According to r²SCAN+rVV10 with independent particles and r²SCAN+rVV10's gap, at long wavelengths, As1 Cd1 P1 Sn1 (I212121) has a static birefringence Δn (IPA) of 0.071 and a n(0) (IPA) of 3.57. According to r²SCAN+rVV10 with independent particles and HSE06's gap, at long wavelengths, Hg3AsSe4Br (P63mc) has a static birefringence Δn (IPA) of 0.350 and a n(0) (IPA) of 2.84. According to r²SCAN with independent particles and HSE06's gap, at long wavelengths, Be1 F4 Ga1 In1 (Pnma) has a static birefringence Δn (IPA) of 0.227 and a n(0) (IPA) of 1.92. According to r²SCAN with independent particles and G0W0's gap, at long wavelengths, CrVO4-type InPO4 (Cmcm) has a static birefringence Δn (IPA) of 0.044 and a n(0) (IPA) of 1.66. In experiments on it, the refractive index is 1.623 (orthorhombic, greatest principal value). At the r²SCAN with independent particles and HSE06's gap, at long wavelengths level, indium monofluoride (Pbcm) shows a static birefringence Δn (IPA) of 0.332 and a n(0) (IPA) of 2.60. According to r²SCAN with independent particles and HSE06's gap, at long wavelengths, B2 Na3 Nb3 O12 (P-62m) has a static birefringence Δn (IPA) of 0.069 and a n(0) (IPA) of 1.98. At the r²SCAN with independent particles and HSE06's gap, at long wavelengths level, boron disulfide (P21/c) shows a static birefringence Δn (IPA) of 0.638 and a n(0) (IPA) of 2.08. According to r²SCAN+rVV10 with independent particles and HSE06's gap, at long wavelengths, Cu6W5S10Br6 (Cm) has a static birefringence Δn (IPA) of 0.354 and a n(0) (IPA) of 2.67. At the r²SCAN+rVV10 with independent particles and HSE06's gap, at long wavelengths level, 2H-tin disulfide (P-3m1) shows a static birefringence Δn (IPA) of 0.122 and a n(0) (IPA) of 2.64. As measured, SnS2 (P-3m1) has a size of the birefringence of 0.69 (CdI2 type, single crystal, at 690 nm) and a refractive index of 2.16 (at 589 nm, least principal value). At the r²SCAN+rVV10 with independent particles and HSE06's gap, at long wavelengths level, Ba1 S4 Ta2 (Pmm2) shows a static birefringence Δn (IPA) of 0.448 and a n(0) (IPA) of 3.26. According to r²SCAN with independent particles and HSE06's gap, at long wavelengths, F23 Hg6 Na3 Sn4 (P1) has a static birefringence Δn (IPA) of 0.407 and a n(0) (IPA) of 1.74. At the r²SCAN with independent particles and HSE06's gap, at long wavelengths level, Ba1 Hg1 O2 (R-3m) shows a static birefringence Δn (IPA) of 0.292 and a n(0) (IPA) of 1.88. According to r²SCAN with independent particles and r²SCAN's gap, at long wavelengths, As2 H1 Na5 (Amm2) has a static birefringence Δn (IPA) of 0.142 and a n(0) (IPA) of 2.46. According to r²SCAN+rVV10 with independent particles and HSE06's gap, at long wavelengths, Br6 In1 Rb1 Zr1 (R3) has a static birefringence Δn (IPA) of 0.039 and a n(0) (IPA) of 2.07. According to r²SCAN+rVV10 with independent particles and HSE06's gap, at long wavelengths, Al3 In1 Se4 (R3m) has a static birefringence Δn (IPA) of 0.088 and a n(0) (IPA) of 2.55. According to r²SCAN with independent particles and HSE06's gap, at long wavelengths, 3R-copper aluminum oxide has a static birefringence Δn (IPA) of 0.281 and a n(0) (IPA) of 2.14. At the r²SCAN+rVV10 with independent particles and HSE06's gap, at long wavelengths level, Cu1 Rb2 Se4 Ta1 (Fddd) shows a static birefringence Δn (IPA) of 0.178 and a n(0) (IPA) of 2.24. According to r²SCAN+rVV10 with independent particles and HSE06's gap, at long wavelengths, Al2 Mg1 Se4 (R-3m) has a static birefringence Δn (IPA) of 0.081 and a n(0) (IPA) of 2.35. At the r²SCAN+rVV10 with independent particles and HSE06's gap, at long wavelengths level, Cl3 In1 Sn1 (Cmc21) shows a static birefringence Δn (IPA) of 0.034 and a n(0) (IPA) of 2.24. At the r²SCAN with independent particles and r²SCAN's gap, at long wavelengths level, Ca2 H5 Ir1 (I4mm) shows a static birefringence Δn (IPA) of 0.453 and a n(0) (IPA) of 2.51. At the r²SCAN+rVV10 with independent particles and HSE06's gap, at long wavelengths level, Br3 La1 O1 (P21) shows a static birefringence Δn (IPA) of 0.713 and a n(0) (IPA) of 2.24. At the r²SCAN with independent particles and HSE06's gap, at long wavelengths level, B1 F5 In2 (Pnnm) shows a static birefringence Δn (IPA) of 0.089 and a n(0) (IPA) of 1.82. According to r²SCAN+rVV10 with independent particles and HSE06's gap, at long wavelengths, Br2 F5 Sb1 Sr1 (P-1) has a static birefringence Δn (IPA) of 0.617 and a n(0) (IPA) of 1.94. At the r²SCAN+rVV10 with independent particles and HSE06's gap, at long wavelengths level, Br2 Cl1 Rb1 (Pnma) shows a static birefringence Δn (IPA) of 0.663 and a n(0) (IPA) of 2.02.